* HfZrAuZn (P4mm): DFT-PBEsol electronic density of states near the Fermi level (within about 0.2 eV) 0.863 states/eV per atom, ⟨vF⟩ 2.671 10⁵ m/s, GH 27.15 GPa, E_Hill 76.20 GPa, single-crystal elastic constant C11 143.9 GPa, single-crystal elastic constant C12 116.7 GPa
* TiTaCSi (Pmm2), on the lattice of TiVCSi: hybrid DFT (HSE06) electronic density of states near the Fermi level (within about 0.2 eV) 0.451 states/eV per atom
* ZrSi2CGe2 (Imm2), -1.5% biaxial strain in the (100) plane: AM05 electronic density of states near the Fermi level (within about 0.2 eV) 0.332 states/eV per atom
* SnGe5 (Imm2, no. 44): WC electronic density of states near the Fermi level (within about 0.2 eV) 0.038 states/eV per atom
* Mg2Co3In (Cmmm), on the lattice of Mg2Rh3In: optB88-vdW electronic density of states near the Fermi level (within about 0.2 eV) 1.411 states/eV per atom, spin polarization near the Fermi level -43.37 %, largest on-site spin moment 0.372 Bohr magnetons
* ordered LaP0.25As0.25Sb0.5 (P2/m, no. 10), ε_[001] = +0.5%, uniaxial: TM electronic density of states near the Fermi level (within about 0.2 eV) 0.125 states/eV per atom
* AlCu3S4 (I-42m, no. 121), +2.25% axial strain along [001] at fixed cross-section: HISS electronic density of states near the Fermi level (within about 0.2 eV) 0.558 states/eV per atom
* Mo2ZrSiC4 (P3m1, no. 156): DFT (r2SCAN) electronic density of states near the Fermi level (within about 0.2 eV) 0.321 states/eV per atom
* In2Cu4TiMg (P4/mmm, no. 123): OFR2 electronic density of states near the Fermi level (within about 0.2 eV) 0.338 states/eV per atom
* β-ditantalum hydride: vdW-DF-cx electronic density of states near the Fermi level (within about 0.2 eV) 0.505 states/eV per atom, ⟨vF⟩ 5.382 10⁵ m/s, Drude plasma energy ħω_p averaged over directions 6.057 eV, orientationally averaged ρλ figure of merit 8.731 10⁻¹⁶ Ω m²
* LaCu5 (F-43m): WC electronic density of states near the Fermi level (within about 0.2 eV) 0.508 states/eV per atom
* magnesium silicide (P6_3/mmc, no. 194): DFT (r2SCAN) electronic density of states near the Fermi level (within about 0.2 eV) 0.376 states/eV per atom, Drude plasma energy ħω_p averaged over directions 7.695 eV, Drude plasma frequency for light polarized in the basal plane 8.427 eV, unscreened plasma frequency along c 5.967 eV, orientationally averaged ρλ figure of merit 9.813 10⁻¹⁶ Ω m², ρ0λ within the basal plane 8.662 10⁻¹⁶ Ω m²
* NbBrCl (P3m1), on the lattice of VBrCl: mTASK (remark: doubtful: a missing or small moment may come from starting with too little spin, or none) electronic density of states near the Fermi level (within about 0.2 eV) 0.690 states/eV per atom, ⟨vF⟩ 4.437 10⁵ m/s
* CuPt3 (I4/mmm, no. 139), in the Co3Cu lattice: DFT-PBEsol electronic density of states near the Fermi level (within about 0.2 eV) 0.773 states/eV per atom, ⟨vF⟩ 3.875 10⁵ m/s
* AlLi2CaS4 (I-42m, no. 121): DFT (r2SCAN) electronic density of states near the Fermi level (within about 0.2 eV) 0.813 states/eV per atom
* ZrAgSn (P63mc): MS-PBEl electronic density of states near the Fermi level (within about 0.2 eV) 0.331 states/eV per atom
* IrRh2Mg3 (Cmmm, no. 65): hybrid DFT (HSE06) electronic density of states near the Fermi level (within about 0.2 eV) 0.371 states/eV per atom
* NiAu2Ba (R-3m, no. 166): hybrid DFT (HSE06) electronic density of states near the Fermi level (within about 0.2 eV) 0.444 states/eV per atom, ⟨vF⟩ 6.380 10⁵ m/s
* Zr2ScMg (Pmm2, no. 25): optB88-vdW electronic density of states near the Fermi level (within about 0.2 eV) 1.034 states/eV per atom, ⟨vF⟩ 2.250 10⁵ m/s
* TaNbSi3C5 (P3m1), at 3 GPa: HISS+SOC (remark: doubtful: the average over energy may be far from the value at the Fermi level itself, and can even change the other way) electronic density of states near the Fermi level (within about 0.2 eV) 0.235 states/eV per atom
* Ag5Pt3 (R-3m, no. 166): DFT (LDA) (remark: doubtful) electronic density of states near the Fermi level (within about 0.2 eV) 0.393 states/eV per atom
* SnScLa2N (P4/mmm, no. 123): DFT-PBEsol (remark: doubtful: the average over energy may be far from the value at the Fermi level itself, and can even change the other way) electronic density of states near the Fermi level (within about 0.2 eV) 0.892 states/eV per atom
* Y3FeSb (Pm-3m): OFR2 electronic density of states near the Fermi level (within about 0.2 eV) 1.038 states/eV per atom
* NiAuPb2 (P-3m1), -3.6% biaxial strain in the (10-10) plane: DFT (r2SCAN) electronic density of states near the Fermi level (within about 0.2 eV) 0.494 states/eV per atom, ⟨vF⟩ 7.767 10⁵ m/s, avg. in-plane stress (+ = tension) -4.284 GPa
* CuCa3Sr (Pm-3m, no. 221): DFT (r2SCAN) (remark: doubtful) electronic density of states near the Fermi level (within about 0.2 eV) 1.083 states/eV per atom
* RuTaO4 (Cmmm, no. 65): AM05 electronic density of states near the Fermi level (within about 0.2 eV) 0.686 states/eV per atom, largest on-site spin moment 0.000 Bohr magnetons
* Al3Ni2Ta (P4/mmm, no. 123): DFT-PBEsol electronic density of states near the Fermi level (within about 0.2 eV) 0.388 states/eV per atom, GH 87.73 GPa, E_Hill 224.9 GPa, single-crystal elastic constant C11 288.6 GPa, single-crystal elastic constant C12 99.19 GPa, single-crystal elastic constant C13 140.2 GPa
* Ta3Tl (P4/mmm): DFT-PBEsol electronic density of states near the Fermi level (within about 0.2 eV) 0.516 states/eV per atom, ⟨vF⟩ 3.789 10⁵ m/s
* VGe2 (I4/mmm), +5.4% shear strain between [001] and [110]: DFT (r2SCAN) electronic density of states near the Fermi level (within about 0.2 eV) 0.416 states/eV per atom, ⟨vF⟩ 5.040 10⁵ m/s, strain energy 20.39 meV per atom, stress in shear 8.273 GPa
* Ru2Sc3Zn (P4/mmm, no. 123): WC electronic density of states near the Fermi level (within about 0.2 eV) 0.635 states/eV per atom
* InPtCa2N (P4/mmm, no. 123): DFT (r2SCAN) electronic density of states near the Fermi level (within about 0.2 eV) 0.671 states/eV per atom
* niobium metal (Fddd, no. 70): rev-vdW-DF2 electronic density of states near the Fermi level (within about 0.2 eV) 1.122 states/eV per atom, ⟨vF⟩ 5.619 10⁵ m/s